Calculated properties

When the Ruddlesden-Popper strontium orthotitanate(001) surface is calculated with r2SCAN, the surface energy is 0.76 J/m2.
We ran r2SCAN on the SnPt2Y(110) surface (Fm-3m, cubic) and found that its surface energy is 0.89 J/m2.
We ran PBE on the (110) surface of CuBe (Pm-3m) and found that its surface energy is 1.76 J/m2.
When the Pd2ScY(111) surface (Fm-3m, cubic) is calculated with r2SCAN, the surface energy is 1.31 J/m2.
We ran r2SCAN on the AlMgSc(131) surface (Cmmm, orthorhombic) and found that its surface energy is 1.12 J/m2.
We ran r2SCAN on the Zn3CuNiSb3(10-13) surface (P3m1, trigonal) (spin-restricted) (remark: perhaps lowered by a distortion) and found that its surface energy is 0.66 J/m2.
We ran r2SCAN on the Ir2CeB2C(112) surface (I4/mmm, tetragonal) and found that its surface energy is 1.80 J/m2.
We ran r2SCAN on the (01-11) surface of delta-Pd2Al3 (P-3m1) and found that its surface energy is 1.37 J/m2.